Relaxed structures from a DFT study of SiH3CH3 adsorbed on Si-terminated MnP-type RhSi(011) (axes b < a < c) precovered with 8.8 Cl per nm²

They can include metastable forms and reference structures, such as a clean host or a free molecule. Learned potentials proposed many of the starting structures, and made any amorphous part.

A slab (CCl14H6Rh48Si49), relaxed in rev-vdW-DF2 with the first 48 atoms held:
118
Lattice="13.2151 0 0 -5.5688 11.9845 0 0 0 27.5" pbc="T T F"
Si 12.645 1.027 6
Si 5.431 1.414 6
Si 7.949 4.023 6
Si 0.735 4.41 6
Si 3.253 7.019 6
Si 9.255 7.406 6
Si -1.443 10.016 6
Si 4.559 10.403 6
Rh 10.353 0.718 6.726
Rh 1.421 2.201 6.726
Rh 5.657 3.714 6.726
Rh 9.94 5.197 6.726
Rh 0.961 6.71 6.726
Rh 5.244 8.194 6.726
Rh -3.735 9.707 6.726
Rh 0.548 11.19 6.726
Rh 3.475 0.243 6.992
Rh 7.711 1.756 6.992
Rh -1.221 3.239 6.992
Rh 3.015 4.752 6.992
Rh 7.298 6.235 6.992
Rh -1.681 7.748 6.992
Rh 2.602 9.231 6.992
Rh 6.838 10.744 6.992
Si 3.701 2.543 7.718
Si 9.702 2.93 7.718
Si -0.995 5.539 7.718
Si 5.006 5.926 7.718
Si 7.524 8.535 7.718
Si 0.31 8.922 7.718
Si 2.828 11.531 7.718
Si -4.386 11.918 7.718
Si 0.161 2.173 8.795
Si 6.162 2.559 8.795
Si 8.68 5.169 8.795
Si 1.466 5.556 8.795
Si 3.984 8.165 8.795
Si -3.23 8.552 8.795
Si -0.712 11.161 8.795
Si 5.289 11.548 8.795
Rh 6.848 0.35 9.521
Rh 11.084 1.863 9.521
Rh 2.152 3.346 9.521
Rh 6.388 4.859 9.521
Rh -2.544 6.343 9.521
Rh 1.692 7.856 9.521
Rh 5.975 9.339 9.521
Rh -3.004 10.852 9.521
Rh 4.247 1.415 9.733
Rh -0.95 8.931 9.713
Rh 8.447 2.935 9.784
Rh -0.458 4.401 9.792
Rh 3.752 5.929 9.789
Rh 8.048 7.381 9.755
Rh 3.361 10.397 9.797
Rh 7.571 11.925 9.8
Si 9.098 0.729 10.518
Si 1.965 1.069 10.482
Si 4.403 3.714 10.513
Si 10.479 4.077 10.513
Si -0.285 6.729 10.465
Si 5.781 7.066 10.506
Si 8.238 9.71 10.511
Si 1.069 10.05 10.512
Si 5.622 0.383 11.642
Si 11.637 0.822 11.612
Si 0.951 3.386 11.604
Si 6.929 3.788 11.593
Si 9.495 6.437 11.647
Si 2.25 6.787 11.594
Si 4.796 9.414 11.607
Si -2.422 9.8 11.703
Rh 3.31 0.153 12.189
Rh -1.688 7.572 12.163
Rh 7.62 1.575 12.284
Rh -1.356 3.117 12.325
Rh 2.924 4.567 12.298
Rh 7.176 6.095 12.264
Rh 2.492 9.065 12.304
Rh 6.768 10.587 12.339
Rh 8.816 8.61 12.437
Rh 0.693 1.15 12.492
Rh 5.002 2.623 12.494
Rh 9.188 4.137 12.453
Rh 0.314 5.612 12.471
Rh 4.531 7.137 12.488
Rh -0.142 10.13 12.468
Rh 4.135 11.616 12.498
Si 9.809 1.982 13.342
Si 5.114 4.953 13.349
Si -1.962 5.355 13.295
Si 0.392 7.932 13.313
Si 6.591 8.249 13.301
Si -4.13 10.926 13.287
Si 1.875 11.221 13.338
Si 2.786 2.188 13.355
Cl 6.364 1.904 14.383
Cl -0.46 2.144 14.4
Cl 1.666 4.965 14.384
Cl 8.017 5.104 14.357
Cl 3.332 8.093 14.389
Cl 5.541 10.981 14.413
Cl -3.903 10.687 15.323
Cl 9.697 2.014 15.404
Cl 2.808 2.11 15.416
Cl 4.996 4.963 15.412
Cl -2.053 5.45 15.353
Cl 0.179 8.109 15.358
Cl 6.769 8.135 15.355
Cl 1.995 11.101 15.398
H -0.979 11.49 16.036
H 5.202 2.189 17.404
H 6.713 1.254 17.459
Si -0.842 11.727 17.502
C 5.691 1.315 17.859
H -0.156 10.542 18.103
H -2.216 11.818 18.085
H 5.758 1.488 18.943

A slab (CCl14H6Rh48Si49), relaxed in rev-vdW-DF2 with the first 48 atoms held:
118
Lattice="13.2151 0 0 -5.5688 11.9845 0 0 0 27.5" pbc="T T F"
Si 12.645 1.027 6
Si 5.431 1.414 6
Si 7.949 4.023 6
Si 0.735 4.41 6
Si 3.253 7.019 6
Si 9.255 7.406 6
Si -1.443 10.016 6
Si 4.559 10.403 6
Rh 10.353 0.718 6.726
Rh 1.421 2.201 6.726
Rh 5.657 3.714 6.726
Rh 9.94 5.197 6.726
Rh 0.961 6.71 6.726
Rh 5.244 8.194 6.726
Rh -3.735 9.707 6.726
Rh 0.548 11.19 6.726
Rh 3.475 0.243 6.992
Rh 7.711 1.756 6.992
Rh -1.221 3.239 6.992
Rh 3.015 4.752 6.992
Rh 7.298 6.235 6.992
Rh -1.681 7.748 6.992
Rh 2.602 9.231 6.992
Rh 6.838 10.744 6.992
Si 3.701 2.543 7.718
Si 9.702 2.93 7.718
Si -0.995 5.539 7.718
Si 5.006 5.926 7.718
Si 7.524 8.535 7.718
Si 0.31 8.922 7.718
Si 2.828 11.531 7.718
Si -4.386 11.918 7.718
Si 0.161 2.173 8.795
Si 6.162 2.559 8.795
Si 8.68 5.169 8.795
Si 1.466 5.556 8.795
Si 3.984 8.165 8.795
Si -3.23 8.552 8.795
Si -0.712 11.161 8.795
Si 5.289 11.548 8.795
Rh 6.848 0.35 9.521
Rh 11.084 1.863 9.521
Rh 2.152 3.346 9.521
Rh 6.388 4.859 9.521
Rh -2.544 6.343 9.521
Rh 1.692 7.856 9.521
Rh 5.975 9.339 9.521
Rh -3.004 10.852 9.521
Rh 4.248 1.417 9.734
Rh -0.95 8.93 9.712
Rh 8.447 2.935 9.785
Rh -0.458 4.4 9.789
Rh 3.752 5.931 9.789
Rh 8.047 7.382 9.756
Rh 3.363 10.398 9.799
Rh 7.57 11.923 9.803
Si 9.098 0.729 10.523
Si 1.964 1.07 10.481
Si 4.403 3.717 10.511
Si 10.479 4.077 10.511
Si -0.284 6.727 10.466
Si 5.78 7.068 10.508
Si 8.235 9.71 10.514
Si 1.072 10.05 10.509
Si 5.627 0.382 11.644
Si 11.638 0.82 11.613
Si 0.953 3.384 11.603
Si 6.93 3.79 11.592
Si 9.494 6.437 11.646
Si 2.251 6.79 11.597
Si 4.799 9.419 11.61
Si -2.423 9.796 11.695
Rh 3.313 0.15 12.182
Rh -1.689 7.568 12.162
Rh 7.62 1.578 12.291
Rh -1.354 3.115 12.319
Rh 2.925 4.566 12.296
Rh 7.176 6.097 12.267
Rh 2.493 9.069 12.309
Rh 8.815 8.609 12.438
Rh 6.77 10.589 12.352
Rh 0.7 1.149 12.498
Rh 5.003 2.622 12.488
Rh 9.189 4.137 12.454
Rh 0.316 5.609 12.47
Rh 4.532 7.142 12.49
Rh -0.148 10.122 12.456
Rh 4.131 11.618 12.51
Si 9.811 1.983 13.346
Si 5.113 4.957 13.346
Si -1.96 5.353 13.292
Si 0.392 7.93 13.311
Si 6.591 8.252 13.305
Si -4.117 10.922 13.288
Si 1.865 11.223 13.338
Si 2.792 2.182 13.357
Cl 6.371 1.952 14.386
Cl -0.464 2.141 14.391
Cl 1.666 4.944 14.386
Cl 8.026 5.115 14.358
Cl 3.333 8.102 14.395
Cl 5.532 10.983 14.422
Cl -3.797 10.66 15.311
Cl 9.704 2.01 15.409
Cl 2.853 2.077 15.418
Cl 4.996 4.973 15.407
Cl -2.05 5.442 15.352
Cl 0.182 8.078 15.359
Cl 6.781 8.146 15.36
Cl 1.86 11.122 15.401
H 12.663 0.499 16.916
H 0.431 3.439 16.996
H -1.221 3.384 17.652
C -0.176 3.102 17.849
Si -0.025 1.247 18.099
H 1.403 0.853 18.297
H 0.16 3.643 18.745
H 12.415 0.817 19.301

A slab (CCl14H6Rh48Si49), relaxed in rev-vdW-DF2 with the first 48 atoms held:
118
Lattice="13.2151 0 0 -5.5688 11.9845 0 0 0 27.5" pbc="T T F"
Si 12.645 1.027 6
Si 5.431 1.414 6
Si 7.949 4.023 6
Si 0.735 4.41 6
Si 3.253 7.019 6
Si 9.255 7.406 6
Si -1.443 10.016 6
Si 4.559 10.403 6
Rh 10.353 0.718 6.726
Rh 1.421 2.201 6.726
Rh 5.657 3.714 6.726
Rh 9.94 5.197 6.726
Rh 0.961 6.71 6.726
Rh 5.244 8.194 6.726
Rh -3.735 9.707 6.726
Rh 0.548 11.19 6.726
Rh 3.475 0.243 6.992
Rh 7.711 1.756 6.992
Rh -1.221 3.239 6.992
Rh 3.015 4.752 6.992
Rh 7.298 6.235 6.992
Rh -1.681 7.748 6.992
Rh 2.602 9.231 6.992
Rh 6.838 10.744 6.992
Si 3.701 2.543 7.718
Si 9.702 2.93 7.718
Si -0.995 5.539 7.718
Si 5.006 5.926 7.718
Si 7.524 8.535 7.718
Si 0.31 8.922 7.718
Si 2.828 11.531 7.718
Si -4.386 11.918 7.718
Si 0.161 2.173 8.795
Si 6.162 2.559 8.795
Si 8.68 5.169 8.795
Si 1.466 5.556 8.795
Si 3.984 8.165 8.795
Si -3.23 8.552 8.795
Si -0.712 11.161 8.795
Si 5.289 11.548 8.795
Rh 6.848 0.35 9.521
Rh 11.084 1.863 9.521
Rh 2.152 3.346 9.521
Rh 6.388 4.859 9.521
Rh -2.544 6.343 9.521
Rh 1.692 7.856 9.521
Rh 5.975 9.339 9.521
Rh -3.004 10.852 9.521
Rh 3.753 5.948 9.744
Rh 7.578 11.943 9.744
Rh 4.235 1.41 9.794
Rh 8.445 2.938 9.794
Rh -0.472 4.391 9.755
Rh 8.057 7.401 9.796
Rh -0.947 8.929 9.794
Rh 3.352 10.382 9.754
Si 9.092 0.719 10.511
Si 1.95 1.088 10.508
Si 4.398 3.74 10.483
Si 10.473 4.069 10.508
Si -0.302 6.709 10.521
Si 5.773 7.077 10.509
Si 8.221 9.732 10.48
Si 1.081 10.061 10.501
Si 5.639 0.412 11.598
Si 11.626 0.772 11.649
Si 0.98 3.45 11.648
Si 6.929 3.822 11.607
Si 9.457 6.406 11.599
Si 2.233 6.753 11.641
Si 4.8 9.435 11.648
Si -2.467 9.81 11.606
Rh 2.997 4.557 12.212
Rh 2.481 9.098 12.243
Rh 6.816 10.556 12.2
Rh 3.341 0.112 12.308
Rh 7.615 1.586 12.311
Rh -1.336 3.118 12.261
Rh 7.161 6.109 12.324
Rh -1.786 7.58 12.313
Rh 0.67 1.143 12.453
Rh 5.015 2.627 12.472
Rh 9.202 4.139 12.489
Rh 0.291 5.645 12.478
Rh 4.491 7.131 12.453
Rh 8.825 8.623 12.478
Rh -0.188 10.131 12.482
Rh 4.113 11.628 12.458
Si 9.828 1.939 13.323
Si 2.744 2.338 13.299
Si -1.963 5.248 13.299
Si 0.424 7.936 13.341
Si 6.547 8.344 13.303
Si -4.323 10.972 13.35
Si 1.871 11.229 13.294
Si 5.076 4.978 13.355
Cl 3.293 8.089 14.346
Cl 6.37 1.981 14.389
Cl -0.435 2.193 14.359
Cl 8.034 5.147 14.402
Cl -3.04 7.99 14.389
Cl -1.353 11.139 14.39
Cl 2.041 11.106 15.348
Cl 9.782 1.861 15.387
Cl 2.761 2.301 15.361
Cl 4.961 5.021 15.412
Cl -1.855 5.143 15.359
Cl 0.297 7.953 15.4
Cl 6.449 8.437 15.361
Cl -4.428 11.024 15.409
H 1.319 4.99 15.891
Si 1.276 4.818 17.376
H 0.676 2.394 17.463
H -0.781 3.41 17.529
C 0.258 3.321 17.879
H 2.681 4.684 17.866
H 0.689 6.059 17.97
H 0.24 3.226 18.974

A slab (CCl14H6Rh48Si49), relaxed in rev-vdW-DF2 with the first 48 atoms held:
118
Lattice="13.2151 0 0 -5.5688 11.9845 0 0 0 27.5" pbc="T T F"
Si 12.645 1.027 6
Si 5.431 1.414 6
Si 7.949 4.023 6
Si 0.735 4.41 6
Si 3.253 7.019 6
Si 9.255 7.406 6
Si -1.443 10.016 6
Si 4.559 10.403 6
Rh 10.353 0.718 6.726
Rh 1.421 2.201 6.726
Rh 5.657 3.714 6.726
Rh 9.94 5.197 6.726
Rh 0.961 6.71 6.726
Rh 5.244 8.194 6.726
Rh -3.735 9.707 6.726
Rh 0.548 11.19 6.726
Rh 3.475 0.243 6.992
Rh 7.711 1.756 6.992
Rh -1.221 3.239 6.992
Rh 3.015 4.752 6.992
Rh 7.298 6.235 6.992
Rh -1.681 7.748 6.992
Rh 2.602 9.231 6.992
Rh 6.838 10.744 6.992
Si 3.701 2.543 7.718
Si 9.702 2.93 7.718
Si -0.995 5.539 7.718
Si 5.006 5.926 7.718
Si 7.524 8.535 7.718
Si 0.31 8.922 7.718
Si 2.828 11.531 7.718
Si -4.386 11.918 7.718
Si 0.161 2.173 8.795
Si 6.162 2.559 8.795
Si 8.68 5.169 8.795
Si 1.466 5.556 8.795
Si 3.984 8.165 8.795
Si -3.23 8.552 8.795
Si -0.712 11.161 8.795
Si 5.289 11.548 8.795
Rh 6.848 0.35 9.521
Rh 11.084 1.863 9.521
Rh 2.152 3.346 9.521
Rh 6.388 4.859 9.521
Rh -2.544 6.343 9.521
Rh 1.692 7.856 9.521
Rh 5.975 9.339 9.521
Rh -3.004 10.852 9.521
Rh 4.248 1.417 9.734
Rh -0.95 8.93 9.712
Rh 8.447 2.935 9.785
Rh -0.458 4.4 9.79
Rh 3.752 5.931 9.789
Rh 8.047 7.382 9.755
Rh 3.362 10.397 9.798
Rh 7.571 11.924 9.802
Si 9.098 0.729 10.522
Si 1.964 1.07 10.483
Si 4.403 3.717 10.51
Si 10.48 4.077 10.512
Si -0.284 6.728 10.466
Si 5.78 7.068 10.507
Si 8.236 9.71 10.512
Si 1.072 10.05 10.509
Si 5.626 0.381 11.644
Si 11.638 0.821 11.614
Si 0.953 3.384 11.604
Si 6.93 3.79 11.592
Si 9.494 6.437 11.646
Si 2.251 6.79 11.597
Si 4.798 9.419 11.608
Si -2.423 9.795 11.695
Rh 3.312 0.15 12.183
Rh -1.689 7.567 12.163
Rh 7.619 1.578 12.29
Rh -1.354 3.115 12.323
Rh 2.925 4.567 12.295
Rh 7.176 6.097 12.266
Rh 2.492 9.069 12.308
Rh 6.77 10.589 12.348
Rh 8.815 8.609 12.437
Rh 0.7 1.15 12.501
Rh 5.002 2.621 12.488
Rh 9.189 4.137 12.454
Rh 0.316 5.609 12.47
Rh 4.532 7.143 12.489
Rh -0.148 10.122 12.456
Rh 4.13 11.618 12.508
Si 9.811 1.983 13.344
Si 5.113 4.957 13.345
Si -1.959 5.353 13.295
Si 0.393 7.93 13.31
Si 6.591 8.251 13.303
Si -4.118 10.922 13.285
Si 1.863 11.223 13.338
Si 2.792 2.182 13.36
Cl 6.372 1.953 14.385
Cl -0.457 2.153 14.401
Cl 1.669 4.949 14.383
Cl 8.027 5.118 14.358
Cl 3.336 8.107 14.395
Cl 5.533 10.977 14.418
Cl -3.805 10.654 15.313
Cl 9.699 2.007 15.405
Cl 2.848 2.081 15.42
Cl 4.998 4.975 15.405
Cl -2.046 5.433 15.355
Cl 0.183 8.079 15.357
Cl 6.78 8.147 15.357
Cl 1.86 11.122 15.399
H 12.823 0.339 16.686
H 4.505 11.112 17.342
C 12.472 0.501 17.714
H 11.99 1.489 17.756
H 6.367 9.791 18.145
Si 5.71 11.13 18.228
H 0.135 0.52 18.375
H 5.248 11.338 19.633

A slab (CCl14H6Rh48Si49), relaxed in rev-vdW-DF2 with the first 48 atoms held:
118
Lattice="13.2151 0 0 -5.5688 11.9845 0 0 0 27.5" pbc="T T F"
Si 12.645 1.027 6
Si 5.431 1.414 6
Si 7.949 4.023 6
Si 0.735 4.41 6
Si 3.253 7.019 6
Si 9.255 7.406 6
Si -1.443 10.016 6
Si 4.559 10.403 6
Rh 10.353 0.718 6.726
Rh 1.421 2.201 6.726
Rh 5.657 3.714 6.726
Rh 9.94 5.197 6.726
Rh 0.961 6.71 6.726
Rh 5.244 8.194 6.726
Rh -3.735 9.707 6.726
Rh 0.548 11.19 6.726
Rh 3.475 0.243 6.992
Rh 7.711 1.756 6.992
Rh -1.221 3.239 6.992
Rh 3.015 4.752 6.992
Rh 7.298 6.235 6.992
Rh -1.681 7.748 6.992
Rh 2.602 9.231 6.992
Rh 6.838 10.744 6.992
Si 3.701 2.543 7.718
Si 9.702 2.93 7.718
Si -0.995 5.539 7.718
Si 5.006 5.926 7.718
Si 7.524 8.535 7.718
Si 0.31 8.922 7.718
Si 2.828 11.531 7.718
Si -4.386 11.918 7.718
Si 0.161 2.173 8.795
Si 6.162 2.559 8.795
Si 8.68 5.169 8.795
Si 1.466 5.556 8.795
Si 3.984 8.165 8.795
Si -3.23 8.552 8.795
Si -0.712 11.161 8.795
Si 5.289 11.548 8.795
Rh 6.848 0.35 9.521
Rh 11.084 1.863 9.521
Rh 2.152 3.346 9.521
Rh 6.388 4.859 9.521
Rh -2.544 6.343 9.521
Rh 1.692 7.856 9.521
Rh 5.975 9.339 9.521
Rh -3.004 10.852 9.521
Rh -0.941 8.939 9.735
Rh 4.229 1.393 9.833
Rh 8.446 2.935 9.791
Rh -0.46 4.403 9.794
Rh 3.75 5.932 9.788
Rh 8.046 7.383 9.759
Rh 3.353 10.396 9.792
Rh 7.573 11.922 9.792
Si 9.092 0.733 10.505
Si 1.952 1.06 10.51
Si 4.397 3.725 10.51
Si 10.476 4.085 10.506
Si -0.301 6.737 10.477
Si 5.781 7.064 10.496
Si 8.231 9.703 10.504
Si 1.062 10.06 10.528
Si 5.651 0.354 11.613
Si 11.642 0.838 11.601
Si 0.953 3.4 11.586
Si 6.925 3.778 11.594
Si 9.505 6.448 11.646
Si 2.233 6.796 11.592
Si 4.766 9.396 11.585
Si -2.433 9.757 11.637
Rh -1.682 7.565 12.213
Rh 7.615 1.567 12.309
Rh -1.345 3.118 12.32
Rh 2.94 4.58 12.301
Rh 7.178 6.091 12.262
Rh 2.489 9.069 12.316
Rh 6.734 10.586 12.29
Rh 9.183 4.13 12.445
Rh 3.369 0.052 12.507
Rh 0.717 1.157 12.489
Rh 4.991 2.591 12.484
Rh 0.307 5.593 12.457
Rh 4.524 7.13 12.474
Rh 8.798 8.632 12.457
Rh 4.137 11.62 12.47
Rh -0.115 10.12 12.63
Si 9.82 1.985 13.328
Si 2.726 2.311 13.349
Si 5.124 4.954 13.328
Si -1.97 5.35 13.298
Si 6.568 8.234 13.289
Si -4.315 10.919 13.339
Si 0.41 7.877 13.374
Si 1.952 11.237 13.354
H 3.865 0.485 13.967
H -0.117 10.019 14.306
Cl 6.361 1.951 14.407
Cl -0.478 2.169 14.403
Cl 1.669 4.987 14.374
Cl 8.041 5.128 14.353
Cl 3.379 8.113 14.395
Cl 5.499 10.952 14.377
Si -1.625 10.649 14.552
H -2.487 9.44 14.66
Cl 6.769 8.124 15.346
Cl 9.708 2.011 15.391
Cl 2.755 2.253 15.436
Cl 5.021 4.969 15.392
Cl -2.054 5.397 15.362
Cl -4.539 11.066 15.422
Cl 2.093 11.144 15.428
Cl 0.372 7.798 15.464
H 5.029 0.212 16.199
C -1.22 11.339 16.246
H -0.728 10.522 16.798
H -2.142 11.625 16.766
